DFT results

Q: What does rev-vdW-DF2 give for an adlayer of MoCp on Si-terminated hexagonal MoSi2(10-11) (1.78 nm² cell) (remark: the surface itself rearranges; at best metastable in rev-vdW-DF2; may be far too high, as forms that rebuild the surface were set aside)?
A: The work function at an adsorbate density of 5.6 nm⁻² is 3.55 eV and the Δq_Bader per adsorbate (mean, negative for electron gain) at 5.6 nm⁻² is 0.10 e.